rev-vdW-DF2 run on SnMgSe2 (P4mm) finished: V/N = 27.3 A^3/atom
MACE-MPA-0+D3(BJ) (machine-learned potential) run on BaSrHf₂O₆ (barium strontium hafnium oxide) (Fm3̄m) finished: V/N = 14.3 A^3/atom
CHGNet 0.3.0 (machine-learned potential) run on wurtzite cadmium sulphide, biaxial ε∥ = -2.4%, (112̄0) plane finished: E_strain = 4.344 meV/atom, average of the two in-plane principal stresses (tension taken as positive) = -1.097 GPa
DFT-PBEsol run on Cs₂CuScCl₆ (cesium copper scandium chloride) (P3̄m1) finished: calculated density = 3.634 g/cm3, nearest-neighbor distance averaged over all atoms = 2.707 Å, unit-cell parameter a = 7.218 Å, lattice constant c = 5.946 Å, avg. NN distance at the Sc site (6 neighbors) = 2.477 Å
DFT-PBE run on Ga₂AlAs₃ (gallium aluminum arsenide) (I4̄m2) (remark: doubtful) finished: static εr = 15.9
DFT-r2SCAN run on Ba₂PbSn₃O₉ (barium lead tin oxide) (P4/mmm), +3% uniaxial deformation along [100], cell otherwise fixed finished: nearest-neighbor distance averaged over all atoms = 2.238 Å, shortest center-to-vertex distance in the O coordination polyhedron = 2.030 Å, d_max from O to its first coordination shell = 2.121 Å
PET-OMat-S (machine-learned potential) run on Cd₃Se₂Te (P6₃mc) finished: energy relative to the P3m1 ordering with 33% unlike pairs = 0.039 meV/atom
HSE06@PBE run on tin tetrabromide (P2₁/c) finished: theoretical direct gap Eg,dir = 3.688 eV
TPSS run on ordered Cd₀.₂₅Zn₀.₇₅S (P3m1), +2% biaxial (0001) strain at constant perpendicular cell length finished: effective mass of electrons = 0.17 mₑ
DFT-r2SCAN run on VCuO4 (Imma) finished: unit-cell parameter a = 5.613 Å, unit-cell parameter b = 6.131 Å, lattice constant c = 7.534 Å, calculated density = 4.572 g/cm3, nearest-neighbor distance averaged over all atoms = 1.758 Å, shortest center-to-vertex distance in the V coordination polyhedron = 1.674 Å
vdW-DF-cx run on Ti2NbN3 (Cmmm) finished: theoretical VBM–CBM gap = 0.00 eV
DFT (LDA) run on LiFeS₂ (lithium iron sulfide) (P3̄m1), sheared by +1.8% between the [0001] and [11̄00] axes finished: DOS within ~0.2 eV of EF = 0.888 states/eV per atom, mean magnitude of the group velocity on the Fermi surface = 1.420 10⁵ m/s, spin polarization around the Fermi energy = -77.84 %, maximum local spin moment = 0.853 μ_B, E_strain = 0.659 meV/atom, shear component of the stress tensor = 0.872 GPa
DFT-PBE run on Ba2SrPbO (P4/mmm), +1.2% biaxial strain in the (001) plane finished: strain perpendicular to the (001) plane = -1.110 %
PET-OMat-S (machine-learned potential) run on YGa₂AlN₄ (yttrium gallium aluminum nitride) (Pm), -2.4% biaxial (001) strain at constant perpendicular cell length finished: E_strain = 16.39 meV/atom, average of the two in-plane principal stresses (tension taken as positive) = -8.805 GPa
r2SCAN+D3(BJ) run on BrS (Aea2) (remark: doubtful) finished: directionally averaged hole effective mass (harmonic mean) = 1.168 mₑ
PW91 run on Cs₂BaZrS₄ (cesium barium zirconium sulfide) (P3̄m1), pressurized to 2 GPa finished: DOS within ~0.2 eV of EF = 0.912 states/eV per atom